Computed values

1. near-interfacial V_O in a stack of nitrided SiO2 on the polar basal planes of 4H-SiC, nitrided SiO2/4H-SiC(0001) interface 1 (Si face), 2.0 Å into the a-SiO2, site coordinated by 2 Si: HISS (remark: one site in one model; the carrier is trapped on other atoms nearby; its rebonding leaves an atom further out short of a bond; the same calculation in HSE06 missed its lab check) effective Hubbard correlation energy U of the defect at charge +1 1.05 eV